First-principles data

When rhombohedral NbV₃Ta₂ (R3̄m) is calculated with r²SCAN, the resistivity from phonons at 300 K (in the basal plane) is 85.88 μΩ cm, the resistivity from phonons at 300 K (along c) is 60.16 μΩ cm, the electron-phonon coupling constant λ is 0.700 and the electrons' mean free path at 300 K is 1.813 nm.

We ran r²SCAN on SrSi2 (P-3m1) and found that its resistivity from phonons at 300 K (in the basal plane) is 22.05 μΩ cm, its resistivity from phonons at 300 K (along c) is 35.27 μΩ cm, its electron-phonon coupling constant λ is 0.204 and its electrons' mean free path at 300 K is 17.45 nm.